Simulation summary

Q: What does vdW-DF2 give for KEuGeS4 [P21, monoclinic] (remark: without LO-TO splitting)?
A: The top zone-centre optical mode is 355 cm⁻¹.